When a (010)-oriented monoclinic RhCo4Pt3 surface [C2/m] (thickness t = 4.0 Å) is calculated with DFT-r2SCAN, the DOS near EF (about ±0.2 eV) is 0.933 states/eV per atom, the spin polarisation near the Fermi level is -57.86 % and the largest local spin magnetic moment μ_spin is 2.209 Bohr magnetons.